According to r2SCAN, In2Ga3Al3N8 (Pm) has a smallest first-neighbour distance of aluminum of 1.870 Å and a d_max from Al to its first coordination shell of 1.942 Å.
According to PBE, Ni3Al2Sb2 (Cm) has a smallest first-neighbour distance of aluminum of 2.458 Å and a d_max from Al to its first coordination shell of 3.185 Å.
According to PBE, InAlO3 (C2/m) has a smallest first-neighbour distance of aluminum of 1.766 Å and a d_max from Al to its first coordination shell of 1.815 Å.